{"compound": "Mg8Ru", "space_group": "I4/mmm, tetragonal", "method": "r2SCAN meta-GGA", "remark": "metallic, and in good metals electrons carry most of the heat", "K/μ": 1.43, "longitudinal wave speed cL [km/s]": 5.85, "transverse sound velocity [km/s]": 3.52, "average acoustic velocity [km/s]": 3.89, "Debye characteristic temperature [K]": 425, "glass limit of κ_lat [W/(m K)]": 0.97}
{"compound": "C18H24CdN10O6", "space_group": "P-1, triclinic", "method": "r2SCAN+rVV10", "K/μ": 2.41, "longitudinal wave speed cL [km/s]": 4.01, "transverse sound velocity [km/s]": 2.07, "average acoustic velocity [km/s]": 2.32, "Debye characteristic temperature [K]": 330, "glass limit of κ_lat [W/(m K)]": 1.0}
{"compound": "SrAu4Sn", "space_group": "F-43m, cubic", "method": "r2SCAN meta-GGA", "remark": "metallic, and in good metals electrons carry most of the heat", "K/μ": 3.95, "longitudinal wave speed cL [km/s]": 3.11, "transverse sound velocity [km/s]": 1.35, "average acoustic velocity [km/s]": 1.53, "Debye characteristic temperature [K]": 164, "glass limit of κ_lat [W/(m K)]": 0.42}
{"compound": "Ti4CoCu", "space_group": "P4/mmm, tetragonal", "method": "r2SCAN meta-GGA", "remark": "metallic, and in good metals electrons carry most of the heat", "K/μ": 1.99, "longitudinal wave speed cL [km/s]": 6.26, "transverse sound velocity [km/s]": 3.43, "average acoustic velocity [km/s]": 3.82, "Debye characteristic temperature [K]": 464, "glass limit of κ_lat [W/(m K)]": 1.2}
{"compound": "La3Cu2Sn4", "space_group": "C2/m", "method": "r2SCAN meta-GGA", "remark": "metallic, and in good metals electrons carry most of the heat", "K/μ": 1.66, "longitudinal wave speed cL [km/s]": 4.16, "transverse sound velocity [km/s]": 2.40, "average acoustic velocity [km/s]": 2.67, "Debye characteristic temperature [K]": 266, "glass limit of κ_lat [W/(m K)]": 0.56}
{"compound": "Bi2CuMnO6", "space_group": "C2", "method": "r2SCAN+U", "K/μ": 2.76, "longitudinal wave speed cL [km/s]": 4.43, "transverse sound velocity [km/s]": 2.19, "average acoustic velocity [km/s]": 2.46, "Debye characteristic temperature [K]": 320, "glass limit of κ_lat [W/(m K)]": 0.94}
{"compound": "MgNi4Si6", "space_group": "I-42m, tetragonal", "method": "r2SCAN meta-GGA", "remark": "metallic, and in good metals electrons carry most of the heat", "K/μ": 6.51, "longitudinal wave speed cL [km/s]": 6.03, "transverse sound velocity [km/s]": 2.15, "average acoustic velocity [km/s]": 2.44, "Debye characteristic temperature [K]": 305, "glass limit of κ_lat [W/(m K)]": 1.0}
{"compound": "rhombohedral Cr2S3", "method": "r2SCAN meta-GGA", "K/μ": 1.32, "longitudinal wave speed cL [km/s]": 6.18, "transverse sound velocity [km/s]": 3.80, "average acoustic velocity [km/s]": 4.19, "Debye characteristic temperature [K]": 483, "glass limit of κ_lat [W/(m K)]": 1.1}